Computed values

| Compound | Space group | System | Theory | Result | experiment |
|---|---|---|---|---|---|
| tetragonal Li2VTe2 | P-4m2 | - | WC | mean density of states in a window of roughly ±0.2 eV centred on E_F 0.518 states/eV per atom; spin polarisation near the Fermi level 99.98 %; highest spin magnetic moment among all atomic sites 2.521 μ_B | - |
| rhombohedral CSi9 | R3m | - | RPBE | mean density of states in a window of roughly ±0.2 eV centred on E_F 0.038 states/eV per atom | - |
| Z-phase NbCrN | - | +2.4% biaxial strain in the (001) plane, other dimensions held | LAK | mean density of states in a window of roughly ±0.2 eV centred on E_F 0.417 states/eV per atom | - |
| YTiO3 | R-3c | - | PBE | mean density of states in a window of roughly ±0.2 eV centred on E_F 0.355 states/eV per atom; spin polarisation near the Fermi level 92.11 %; highest spin magnetic moment among all atomic sites 0.626 μ_B | YTiO3 (Pnma): ordered moment 0.77 μB (powder, for Ti, low temperature, neutron diffraction) |
| orthorhombic Ti2CuAl | Cmmm | +3.6% uniaxial strain along [100] | PBE | mean density of states in a window of roughly ±0.2 eV centred on E_F 1.119 states/eV per atom; avg. Fermi velocity v_F 2.753 10⁵ m/s; strain energy 4.967 meV per atom; σ (uniaxial, tension positive) 2.717 GPa | - |
| FeCo6Pt | P4/mmm | +1.5% biaxial strain in the (110) plane | SCAN | mean density of states in a window of roughly ±0.2 eV centred on E_F 0.750 states/eV per atom; spin polarisation near the Fermi level -60.18 %; highest spin magnetic moment among all atomic sites 2.856 μ_B | - |
| cubic ordered Nb3Ga0.5Al0.5 | Pm-3 | - | PBEsol | mean density of states in a window of roughly ±0.2 eV centred on E_F 1.381 states/eV per atom | - |
| HfWN2 | P-6m2 | at 2 GPa | r2SCAN | mean density of states in a window of roughly ±0.2 eV centred on E_F 0.198 states/eV per atom; avg. Fermi velocity v_F 2.871 10⁵ m/s | - |